DFT results

compound	space group	functional	remark	result
PbSiGe4	No. 9	DFT (LDA)	doubtful: it includes the strain energy of another functional's geometry	energy of mixing ΔE_mix (reference states: PbGe2 and SiGe2, both in space group Imm2) 13.66 meV atom⁻¹
VSi	No. 62	r2SCAN-L	-	enthalpy of formation -0.33 eV per atom